When WC-type molybdenum monocarbide ((0001)-plane biaxial strain: +1%) is calculated with PBEsol, the min. optical phonon freq. at Γ (imag. as negative) is 539.2 cm^-1.